Ni3Rh2, (001) slab, parent-cubic {110} orientation, thickness of about 13 Å, with replacement of the outermost nickel by copper by DFT-r2SCAN (remark: doubtful) => work function Φ 4.72 eV
BaYPt2P2 (P-3m1), (11-20) surface, 6.2 Å film by r²SCAN+D3(BJ)-ATM+SOC => work function Φ 3.64 eV
orthorhombic Al3ZnTi2(100) surface (Cmmm, orthorhombic), 5.8 Å slab by vdW-DF3-opt1 => N(E) within ~0.2 eV of EF 0.827 states/eV per atom
monoclinic Sr3As2 (C2/m, monoclinic) by DFT-r2SCAN => lattice parameter a 7.568 Å, b 14.60 Å, c lattice constant 4.612 Å
monoclinic Ni3Si4(010) surface (C2/m, monoclinic), 7.2 Å slab by AM05 => work function Φ 4.82 eV
trigonal Ga2Pd2ScY (P-3m1, trigonal) by PET-OMat-S (machine-learned potential) => formation energy from the elements -0.86 eV/atom
monoclinic Pd2US4 (C2/c, monoclinic), neutral sulfur antisite on the palladium site, 28-site supercell by DFT-PBEsol => theoretical occupied-unoccupied gap 0.000 eV
monoclinic Co3Fe5B4 (Cm, monoclinic), nickel-for-iron substitution (site 4 of 5), 1/15 substitution by DFT-r2SCAN => ΔE_sub -0.04 eV
tetragonal Sn2Ag2La (I4/mmm, tetragonal) by r²SCAN+SOC => formation energy from the elements -0.48 eV/atom
trigonal MnScCsBr6 (P312, trigonal) by DFT-PBEsol => theoretical maximum gap around the Fermi energy 1.987 eV, theoretical occupied-unoccupied gap 1.987 eV
cubic InAlPt6 (Fm-3m, cubic) by DFT-r2SCAN => Poisson's ratio (Hill) 0.338, longitudinal wave speed cL in a polycrystal 4.429 km s⁻¹, vt (polycrystal) 2.190 km s⁻¹, θD^el 293.8 K
NiAs-type AlAs, sulfur-for-arsenic substitution, 1/18 substitution by DFT-HSE06 (remark: doubtful) => N(E) within ~0.4 eV of EF 0.083 states/eV per atom
orthorhombic InPd2Sr5 (Fmmm, orthorhombic), barium-for-strontium substitution (3-fold site), 1/20 substitution by N12 (remark: doubtful: it includes the strain energy of another functional's geometry) => ΔE_sub 0.07 eV
rhombohedral AlTi2C (R-3m, rhombohedral) by DFT (LDA) => N(E) within ~0.4 eV of EF 0.466 states/eV per atom
Rb2PBr5, (100) slab, roughly 12 angstroms thick, using the ordered phase's crystallographic axes, outermost bromine atoms replaced by chlorine by DFT-r2SCAN => E_vac − E_CBM 3.11 eV
rhombohedral CoMgO3(10-11) surface (R-3, rhombohedral), 8.1 Å slab by DFT-r2SCAN => mean nearest-neighbor separation 1.833 Å, distance between the top and bottom atomic planes of the slab 7.818 Å, min. internuclear distance 1.697 Å